With DFT (PBEsol), we obtain for β-SrSi2 (+1.2% uniaxial strain along [001]) a near-Fermi-level density of states (DOS, window half-width ≈ 0.2 eV) of 0.288 states/eV per atom, a strain-induced change in total energy of 1.302 meV per atom and an axial stress under uniaxial loading (tensile positive) of 1.627 GPa.
With vdW-DF2, we obtain for VInP2Br2 (P-6m2, no. 187) a near-Fermi-level density of states (DOS, window half-width ≈ 0.2 eV) of 0.552 states/eV per atom.
Calculations on L21 AlCu2Zr with DFT (PBEsol) yield a near-Fermi-level density of states (DOS, window half-width ≈ 0.2 eV) of 0.316 states/eV per atom, a mean Fermi velocity ⟨v_F⟩ of 7.096 10⁵ m/s, a directionally averaged bare plasma frequency of 5.343 eV and a direction-averaged resistivity scaling figure of merit (ρ_0λ) of 12.15 10⁻¹⁶ Ω m².
With DFT (PBE), we obtain for TaAl (P4/mmm) a near-Fermi-level density of states (DOS, window half-width ≈ 0.2 eV) of 0.365 states/eV per atom.
Calculations on RhPt (R-3m) with DFT (PBEsol) yield a near-Fermi-level density of states (DOS, window half-width ≈ 0.2 eV) of 1.684 states/eV per atom and a mean Fermi velocity ⟨v_F⟩ of 4.353 10⁵ m/s.
With r2SCAN meta-GGA, we obtain for TaSi3C4 (Pm, no. 6) a near-Fermi-level density of states (DOS, window half-width ≈ 0.2 eV) of 0.200 states/eV per atom.
Calculations on Co2Fe3V3 (P-4m2, no. 115) with DFT-LDA yield a near-Fermi-level density of states (DOS, window half-width ≈ 0.2 eV) of 1.181 states/eV per atom, an electron spin polarization in an energy window around E_F of -10.53 % and a max. atomic spin moment m_s of 2.070 μ_B.
Calculations on SnFeMn (P63/mmc, no. 194) with DFT (PBE) yield a near-Fermi-level density of states (DOS, window half-width ≈ 0.2 eV) of 1.167 states/eV per atom, an electron spin polarization in an energy window around E_F of -48.28 % and a max. atomic spin moment m_s of 2.717 μ_B.
With DFT (PBE), we obtain for Ni6PtMn (P4/mmm, no. 123) (at 20 GPa) a near-Fermi-level density of states (DOS, window half-width ≈ 0.2 eV) of 1.505 states/eV per atom, an electron spin polarization in an energy window around E_F of -27.80 % and a max. atomic spin moment m_s of 2.986 μ_B.
With DFT (PBE), we obtain for NiLaBN (P4/nmm, no. 129) (-1.5% biaxial strain in the (100) plane) a near-Fermi-level density of states (DOS, window half-width ≈ 0.2 eV) of 0.438 states/eV per atom, a strain-induced change in total energy of 4.711 meV per atom and a half-trace of the in-plane stress tensor (compression negative) of -3.455 GPa.
Calculations on TiAs (P63/mmc, no. 194) (+2% biaxial strain in the (0001) plane) with DFT (PBEsol) yield a near-Fermi-level density of states (DOS, window half-width ≈ 0.2 eV) of 0.494 states/eV per atom.
Calculations on SnTi2PbS6 (P4/mmm, no. 123) with r2SCAN meta-GGA yield a near-Fermi-level density of states (DOS, window half-width ≈ 0.2 eV) of 0.229 states/eV per atom.
Calculations on AlB2-type YB2 (+0.8% biaxial strain in the (0001) plane) with WC yield a near-Fermi-level density of states (DOS, window half-width ≈ 0.2 eV) of 0.325 states/eV per atom and a mean Fermi velocity ⟨v_F⟩ of 6.016 10⁵ m/s.
With optB86b-vdW, we obtain for V2TiSi2C5 (R3m, no. 160) a near-Fermi-level density of states (DOS, window half-width ≈ 0.2 eV) of 0.484 states/eV per atom.
With LDA (VWN), we obtain for Co3Ti3Ge2Si (P-6, no. 174) (at 8 GPa) a near-Fermi-level density of states (DOS, window half-width ≈ 0.2 eV) of 0.747 states/eV per atom.
With DFT (PBE), we obtain for Sn2MgIn (Fm-3m) (remark: doubtful) a near-Fermi-level density of states (DOS, window half-width ≈ 0.2 eV) of 0.516 states/eV per atom and a mean Fermi velocity ⟨v_F⟩ of 8.577 10⁵ m/s.
Calculations on a sheet of ZnAl2S4 with PW91 yield a near-Fermi-level density of states (DOS, window half-width ≈ 0.2 eV) of 0.157 states/eV per atom.
With DFT (PBE), we obtain for AlInPSb (P3m1, no. 156) (-1.6% biaxial strain in the (10-10) plane) a near-Fermi-level density of states (DOS, window half-width ≈ 0.2 eV) of 0.074 states/eV per atom, a strain-induced change in total energy of 4.503 meV per atom and a half-trace of the in-plane stress tensor (compression negative) of -1.648 GPa.
With DFT (PBE), we obtain for CsCl-type NiSi a near-Fermi-level density of states (DOS, window half-width ≈ 0.2 eV) of 0.325 states/eV per atom, a mean Fermi velocity ⟨v_F⟩ of 6.823 10⁵ m/s and a ΔE (vs. P213 phase) of 122.1 meV per atom.
Calculations on Mo2Ta (Fmmm, no. 69) with DFT (PBE) yield a near-Fermi-level density of states (DOS, window half-width ≈ 0.2 eV) of 0.524 states/eV per atom and a mean Fermi velocity ⟨v_F⟩ of 7.441 10⁵ m/s.
With DFT (PBEsol), we obtain for Pt3Pd (Cmmm) a near-Fermi-level density of states (DOS, window half-width ≈ 0.2 eV) of 1.810 states/eV per atom.
With r2SCAN meta-GGA, we obtain for hexagonal MoP (+2% biaxial strain in the (10-10) plane, other dimensions held) a near-Fermi-level density of states (DOS, window half-width ≈ 0.2 eV) of 0.388 states/eV per atom, a mean Fermi velocity ⟨v_F⟩ of 6.172 10⁵ m/s, a strain-induced change in total energy of 19.65 meV per atom and a half-trace of the in-plane stress tensor (compression negative) of 10.68 GPa.
With DFT (PBE), we obtain for Ni2GeSi (Pmn21) (+2% biaxial strain in the (010) plane, other dimensions held) a near-Fermi-level density of states (DOS, window half-width ≈ 0.2 eV) of 0.333 states/eV per atom, a strain-induced change in total energy of 9.620 meV per atom and a half-trace of the in-plane stress tensor (compression negative) of 5.914 GPa.
With DFT (PBE), we obtain for OsLiO3 (R-3c, no. 167) (+3% biaxial strain in the (10-10) plane, other dimensions held) a near-Fermi-level density of states (DOS, window half-width ≈ 0.2 eV) of 0.608 states/eV per atom, a strain-induced change in total energy of 21.81 meV per atom and a half-trace of the in-plane stress tensor (compression negative) of 10.59 GPa.